Computed values

## Y<sub>5</sub>AgZn<sub>4</sub> (space group P4/mmm, tetragonal)
DFT (r2SCAN) results
spectral reflectance R(λ) at 450 nm: 46 %
spectral reflectance R(λ) at 550 nm: 48 %
spectral reflectance R(λ) at 633 nm: 48 %
spectral reflectance R(λ) at 650 nm: 49 %

## LiLuCuAl (space group F-43m, cubic)
DFT (r2SCAN) results
spectral reflectance R(λ) at 450 nm: 43 %
spectral reflectance R(λ) at 550 nm: 46 %
spectral reflectance R(λ) at 633 nm: 48 %
spectral reflectance R(λ) at 650 nm: 49 %